Calculated properties

TcLaO₄Br (C2/m, No. 12); r2SCAN; energy above hull 25 meV/atom; cohesive energy 5.52 eV/atom; density 4.56 g/cm³
Cu₃YRb₂F₁₂ (C2, No. 5); HSE06; computed band gap 1.71 eV